DFT results

orthorhombic Mo<sub>3</sub>Si<sub>3</sub>W<sub>2</sub> (Ibam, No. 72) was studied in r2SCAN, where its density equals 10.79 g/cm³, its energy above competing phases equals 18 meV/atom, its cohesive energy equals 6.16 eV/atom and its states at Fermi level equals 0.47 per eV per atom.